{"compound": "Sc2Sr3O6", "space_group": "R-3c", "method": "r²SCAN", "calculated band gap [eV]": 4.04}
{"compound": "NaCu5S3", "space_group": "P6322", "method": "HSE", "calculated band gap [eV]": 0.00, "measured": "optical gap = 0.49 eV (hydrothermally synthesised, diffuse reflectance)"}